formula	case	theory	average W–F bond length [Å]	W–oxo bond length (avg.) [Å]	mean bond length ⟨W–OH⟩ [Å]	total number of HBs donated to the outer solvating waters	number of H-bonds accepted from outer-shell waters
[WOF5(OH)]2− in water	pentagonal-bipyramidal environment, total spin 0	B3LYP-D4/C-PCM with 12 explicit outer waters	1.986	1.742	1.998	1	8